Calculated properties

Ba16Mn7SnI48 (P-1, #2) | r2SCAN+U+rVV10 | shear modulus G: 9 GPa | Young's modulus E: 24 GPa
Mg18Zn8TiO27 (R-3m, #166) | r2SCAN | shear modulus G: 95 GPa | Young's modulus E: 241 GPa
HfMoSi (Pnma, #62) | r2SCAN+rVV10 | shear modulus G: 116 GPa | Young's modulus E: 291 GPa
LuPt3B (P4mm, #99) | r2SCAN | shear modulus G: 57 GPa | Young's modulus E: 156 GPa
LiSn3Te4 (Cmmm, #65) | r2SCAN+rVV10 | shear modulus G: 21 GPa | Young's modulus E: 54 GPa
Sc6In2O (P-3m1, #164) | r2SCAN+rVV10 | shear modulus G: 57 GPa | Young's modulus E: 139 GPa
Sc2Ti3Si4 (P21/c) | r2SCAN+rVV10 | shear modulus G: 92 GPa | Young's modulus E: 225 GPa
Rh17S15 (Pm-3m) | r2SCAN | shear modulus G: 78 GPa | Young's modulus E: 202 GPa
Cu2HgSiSeS3 (Pmn21) | r2SCAN+rVV10 | shear modulus G: 28 GPa | Young's modulus E: 76 GPa
Ca4Au3Bi (Pmm2, #25) | r2SCAN+rVV10 | shear modulus G: 20 GPa | Young's modulus E: 53 GPa
TiTaAlC (P-3m1, #164) | r2SCAN | shear modulus G: 128 GPa | Young's modulus E: 309 GPa
YCu4Si2 (P42/mnm) | r2SCAN | shear modulus G: 56 GPa | Young's modulus E: 147 GPa